Computed values

HSE06 run on PbRu2TiO6 [R3], Sn substituting for Pb, 1 in 4 finished: electronic density of states near the Fermi level (within about 0.4 eV) = 0.040 states/eV per atom, spin polarisation near the Fermi level = -61.41 %, net spin magnetic moment per cell = 6 μB, max. atomic spin moment m_s = 1.036 μB
r2SCAN run on GaCo₃Mg₂ [R3̄m], Ni on the Co site (Ni_Co), on 1 of 12 sublattice sites finished: electronic density of states near the Fermi level (within about 0.4 eV) = 0.480 states/eV per atom, spin polarisation near the Fermi level = -30.72 %, net spin magnetic moment per cell = 15.66 μB, max. atomic spin moment m_s = 1.637 μB
PBEsol run on Ni₅Ta [Cmmm], Sc on the Ta site (Sc_Ta), on 1 of 6 sublattice sites finished: electronic density of states near the Fermi level (within about 0.4 eV) = 0.975 states/eV per atom
HSE06 run on La6In2N [Fm-3m], As substituting for N, 1 in 4 finished: electronic density of states near the Fermi level (within about 0.4 eV) = 0.690 states/eV per atom
HSE06 run on ordered Zr₃Ga₀.₅Al₀.₅ [P6̄m2], neutral Al antisite on the Ga site (Al_Ga), 48-atom supercell finished: electronic density of states near the Fermi level (within about 0.4 eV) = 0.686 states/eV per atom
AM05 run on Al₃Pt₄La [C2/m] finished: electronic density of states near the Fermi level (within about 0.4 eV) = 0.306 states/eV per atom
OFR2 run on Pd7Sn [Fm-3m], Al substituting for Sn, 1 in 4 finished: electronic density of states near the Fermi level (within about 0.4 eV) = 1.113 states/eV per atom
PBEsol run on Mn₂Cr₃V₃ [Pmmm], neutral vacancy on the vanadium sublattice (v_V) (site 3 of 3), 32-atom supercell finished: electronic density of states near the Fermi level (within about 0.4 eV) = 0.773 states/eV per atom
TPSS run on rock-salt ScS [Fm-3m], Re substituting for Sc, 1 in 16 finished: electronic density of states near the Fermi level (within about 0.4 eV) = 0.503 states/eV per atom
r²SCAN+SOC run on Mg3La3AuIn2 [P31m], neutral La vacancy, 27-atom cell finished: electronic density of states near the Fermi level (within about 0.4 eV) = 0.823 states/eV per atom
PBEsol run on BaSrGe3 [C2/c], Al substituting for Ge (site 2 of 3), 1 in 18 finished: electronic density of states near the Fermi level (within about 0.4 eV) = 0.457 states/eV per atom
optB88-vdW run on Cu₆Mg₆Ca [C2/m], Mn on the Cu site (Mn_Cu) (site 2 of 2), on 1 of 12 sublattice sites finished: electronic density of states near the Fermi level (within about 0.4 eV) = 0.457 states/eV per atom, spin polarisation near the Fermi level = -9.19 %, net spin magnetic moment per cell = 3.241 μB, max. atomic spin moment m_s = 3.392 μB
HSE06 run on CaRuFeSi2 [I-4m2], Os substituting for Fe, 1 in 5 finished: electronic density of states near the Fermi level (within about 0.4 eV) = 0.381 states/eV per atom
HSE06 run on Bi₂Pd₉Hf [P4/mmm], neutral vacancy on the Pd sublattice (V_Pd) (site 2 of 4), 24-atom supercell finished: electronic density of states near the Fermi level (within about 0.4 eV) = 0.360 states/eV per atom
r2SCAN run on Sn₃TaS₄Se₄ [P2/m], I on the Se site (I_Se) (next to 3 Sn), on 1 of 8 sublattice sites finished: electronic density of states near the Fermi level (within about 0.4 eV) = 0.257 states/eV per atom
HSE06 run on tetragonal YC₂ [I4/mmm] finished: electronic density of states near the Fermi level (within about 0.4 eV) = 0.210 states/eV per atom